Computed values

With DFT-PBE, we obtain for K6ZnSe4 (P63mc) (+0.75% biaxial strain in the (0001) plane) a reciprocal of the direction-averaged inverse hole effective mass of 1.021 m_0, an elastic strain energy of 0.386 meV atom⁻¹ and an average in-plane stress (σ_xx + σ_yy)/2 (tensile > 0) of 0.274 GPa.
With SCAN, we obtain for trigonal K₃NaSe₂O₈ (-1.5% uniaxial strain along [1-100]) (remark: doubtful) a reciprocal of the direction-averaged inverse hole effective mass of 5.203 m_0.
Calculations on Ba2TiSnO6 (Pmm2) (at 12 GPa) with revPBE (remark: doubtful) yield a reciprocal of the direction-averaged inverse hole effective mass of 1.095 m_0.
In experiments on unstrained SiC (α, P63mc), the hole mass is 1 m_e (weighted average). Calculations on 24R-SiC (R3m) (+3% biaxial strain in the (0001) plane) with DFT-PBEsol yield a reciprocal of the direction-averaged inverse hole effective mass of 0.513 m_0, an elastic strain energy of 32.18 meV atom⁻¹ and an average in-plane stress (σ_xx + σ_yy)/2 (tensile > 0) of 15.72 GPa.
Calculations on LaBiAl2O6 (R32) with DFT-r2SCAN yield a reciprocal of the direction-averaged inverse hole effective mass of 1.872 m_0.
With DFT-PBE, we obtain for Si₂GeO₆ (No. 5) (-0.5% uniaxial strain along [010]) (remark: doubtful) a reciprocal of the direction-averaged inverse hole effective mass of 3.581 m_0.
Calculations on the indium aluminum antimonide InAl₅Sb₆ (No. 157) (-2.4% biaxial strain in the (10-10) plane) with AM05 yield a reciprocal of the direction-averaged inverse hole effective mass of 0.210 m_0, an elastic strain energy of 11.36 meV atom⁻¹ and an average in-plane stress (σ_xx + σ_yy)/2 (tensile > 0) of -2.511 GPa.
With rev-vdW-DF2, we obtain for Ga2SeS (P-6m2) (-3.6% biaxial strain in the (0001) plane) a reciprocal of the direction-averaged inverse hole effective mass of 0.355 m_0, an elastic strain energy of 25.44 meV atom⁻¹ and an average in-plane stress (σ_xx + σ_yy)/2 (tensile > 0) of -5.005 GPa.
With DFT-PBEsol, we obtain for the strontium magnesium oxide SrMgO₂ (No. 62) (remark: doubtful: this method may have relaxed the cell to another structure than the given one) a reciprocal of the direction-averaged inverse hole effective mass of 0.985 m_0.
Calculations on Al4AsSb3 (Amm2) with PBE+D3(BJ) yield a reciprocal of the direction-averaged inverse hole effective mass of 0.185 m_0, a VRH shear modulus G of 32.60 GPa and an aggregate Young's modulus Y (VRH) of 82.09 GPa.
Calculations on corundum-type gallium oxide (+2.4% uniaxial strain along [11-20], other dimensions held) with DFT-PBEsol (remark: doubtful) yield a reciprocal of the direction-averaged inverse hole effective mass of 1.369 m_0.
With DFT (LDA), we obtain for Sn3S4Se2 (P3m1) a reciprocal of the direction-averaged inverse hole effective mass of 0.551 m_0 and an energy difference ΔE with respect to the P3̄m1 arrangement having 17% dissimilar-atom pairs of 2.151 meV atom⁻¹.
Calculations on ordered Hf₀.₅Zr₀.₅O₂ (No. 4) with revPBE (remark: doubtful) yield a reciprocal of the direction-averaged inverse hole effective mass of 2.381 m_0.
Calculations on the lead titanium tin oxide Pb₃Ti₂SnO₉ (No. 6) (+2.25% biaxial strain in the (001) plane, other dimensions held) with LAK (remark: doubtful) yield a reciprocal of the direction-averaged inverse hole effective mass of 0.758 m_0.
With DFT-PBE, we obtain for the hafnium tin oxide Hf₃SnO₈ (No. 115) (at 6 GPa) (remark: doubtful) a reciprocal of the direction-averaged inverse hole effective mass of 1.605 m_0.
With mBJ, we obtain for the yttrium scandium nitride Y₃Sc₄N₇ (No. 12) a reciprocal of the direction-averaged inverse hole effective mass of 0.405 m_0.
With SCAN, we obtain for magnesium titanate (MgTiO₃) (No. 221) (remark: doubtful) a reciprocal of the direction-averaged inverse hole effective mass of 1.380 m_0.
Calculations on the barium strontium titanium oxide BaSr₂Ti₃O₉ (No. 123) (+1.5% uniaxial strain along [110]) with DFT-PBEsol yield a reciprocal of the direction-averaged inverse hole effective mass of 1.167 m_0, an elastic strain energy of 2.274 meV atom⁻¹ and a stress along the uniaxial loading direction (positive for tension) of 4.238 GPa.
With DFT-PBEsol, we obtain for Na2TaNbO6 (P4/mmm) (remark: doubtful) a reciprocal of the direction-averaged inverse hole effective mass of 1.633 m_0.
With DFT-PBEsol, we obtain for SnSi₂O₆ (No. 5) (remark: doubtful) a reciprocal of the direction-averaged inverse hole effective mass of 3.140 m_0.
With DFT-PBE, we obtain for Zn2SnGeN4 (Pc) (-0.5% biaxial strain in the (010) plane) a reciprocal of the direction-averaged inverse hole effective mass of 0.281 m_0, an elastic strain energy of 0.618 meV atom⁻¹ and an average in-plane stress (σ_xx + σ_yy)/2 (tensile > 0) of -1.409 GPa.
With rev-vdW-DF2, we obtain for SnGeSTe (No. 160) a reciprocal of the direction-averaged inverse hole effective mass of 0.147 m_0, a VRH shear modulus G of 24.53 GPa, an aggregate Young's modulus Y (VRH) of 60.62 GPa, a c11 of 87.39 GPa and a c12 of 23.28 GPa.
Calculations on the barium zirconium titanium oxide Ba₂ZrTiO₆ (No. 225) (at 7.5 GPa) with DFT-r2SCAN (remark: doubtful) yield a reciprocal of the direction-averaged inverse hole effective mass of 1.210 m_0.
Calculations on MgGa₂GeN₄ (No. 25) with mBJ (remark: doubtful) yield a reciprocal of the direction-averaged inverse hole effective mass of 1.415 m_0.
Calculations on Ca₃SeTe₂ (No. 187) with DFT-r2SCAN yield a reciprocal of the direction-averaged inverse hole effective mass of 0.473 m_0.
With AM05, we obtain for matlockite PbFCl (at 2 GPa) (remark: doubtful) a reciprocal of the direction-averaged inverse hole effective mass of 0.873 m_0.
With DFT-PBEsol, we obtain for pyrochlore calcium pyrotantalate a reciprocal of the direction-averaged inverse hole effective mass of 1.545 m_0.
Calculations on CsPbClI₂ (No. 47) (at 3 GPa) with WC yield a reciprocal of the direction-averaged inverse hole effective mass of 0.319 m_0.
Calculations on WMo3Te8 (Imm2) (+1.5% shear strain between [001] and [010]) with rev-vdW-DF2 yield a reciprocal of the direction-averaged inverse hole effective mass of 1.502 m_0, an elastic strain energy of 0.372 meV atom⁻¹ and a shearing stress of 0.318 GPa.
Calculations on lithium indium diselenide (LiInSe₂) (No. 33) (-3% biaxial strain in the (010) plane) with r²SCAN+rVV10 yield a reciprocal of the direction-averaged inverse hole effective mass of 0.521 m_0, an elastic strain energy of 8.126 meV atom⁻¹ and an average in-plane stress (σ_xx + σ_yy)/2 (tensile > 0) of -1.550 GPa.
Calculations on TlSe-type KInS₂ with DFT-PBEsol yield a reciprocal of the direction-averaged inverse hole effective mass of 0.978 m_0, a VRH shear modulus G of 15.34 GPa, an aggregate Young's modulus Y (VRH) of 38.53 GPa, a c11 of 47.86 GPa and a c12 of 10.88 GPa.
Calculations on In3Al2P5 (I-4m2) with AM05 yield a reciprocal of the direction-averaged inverse hole effective mass of 0.239 m_0.